[CoCl5(H2O)]²⁻ dianion in the aqueous phase, octahedral, S = 0 | B3LYP-D4/C-PCM with 12 explicit outer waters (remark: a species may have a lower form; a closed shell was kept, though an open one is lower) | mean bond length from Co to Cl: 2.308 Å | mean bond length from Co to water: 1.956 Å | number of hydrogen bonds donated to the outer waters: 2 | number of hydrogen bonds accepted from the outer waters: 8
aqueous [CoCl2(OH)(H2O)3], octahedral, singlet | B3LYP-D4/C-PCM with 12 explicit outer waters (remark: a species often fell apart among outer waters) | mean bond length from Co to Cl: 2.265 Å | mean bond length from Co to hydroxide: 1.883 Å | mean bond length from Co to water: 1.968 Å | number of hydrogen bonds donated to the outer waters: 6 | number of hydrogen bonds accepted from the outer waters: 6